Calculated properties

With r²SCAN+rVV10, we obtain for hexagonal SnAt2 in P63mc a hole effective mass in the ab plane of 0.88 m0 and a c-axis hole mass m_h,c of 0.32 m0.

Calculations on CaMgSn in P21/m with r²SCAN yield a m_h* along b of 0.24 m0, a valence-band hole effective mass at an angle of 29° to a of 0.46 m0 and a hole effective mass along [101] of 0.58 m0.

Calculations on orthorhombic RaSbO2Cl in Cmcm with r²SCAN yield a c-axis hole mass m_h,c of 2.3 m0, a hole effective mass along a of 2.6 m0 and a m_h* along b of 27 m0.

Calculations on rhombohedral CaPdF6 in R-3 with r²SCAN yield a hole effective mass in the ab plane of 7.5 m0 and a c-axis hole mass m_h,c of 6.2 m0.